Computed values

| crystal | space group | system | theory | remark | result |
|---|---|---|---|---|---|
| electron-induced dipolar dissociation of gaseous Cu(NH$_{2}$)$_{2}$ into Cu(NH$_{2}$)⁺ and NH$_{2}$⁻ | - | - | CCSD(T)//ωB97X-D3(BJ) | not checked against measurements | thermochemical threshold E$_{th}$(0 K) 9.87 eV |
| GaHfPd | P$\bar{6}$2c, #190 | r2SCAN-relaxed structure | PBEsol | - | ⟨v$_{F}$⟩ 2.54 ×10⁵ m/s |